First-principles data

crystal  method  remark  result
Si diffusion along the Σ7(321)[-111] STGB in fcc Al  DFT-PBEsol  the same calculation in r2SCAN missed its lab check  relative stability of substitutional Si (energy above the lowest-energy Si state there) 0.00 eV; excess energy of the Si_Al–V_Al defect complex over the most favorable Si state there 0.34 eV; energy of the Si interstitial/interstitialcy relative to the lowest-energy Si configuration there 0.19 eV
Si diffusion along the Σ7(321)[-111] STGB in fcc Rh  RPBE  the same calculation in r2SCAN missed its lab check  relative stability of substitutional Si (energy above the lowest-energy Si state there) 0.00 eV; excess energy of the Si_Rh–V_Rh defect complex over the most favorable Si state there 0.73 eV; energy of the Si interstitial/interstitialcy relative to the lowest-energy Si configuration there 0.24 eV